{"compound": "CuGePS", "space_group": "R3m", "method": "hybrid DFT (HSE06)", "cell volume per atom [A^3/atom]": 18.9}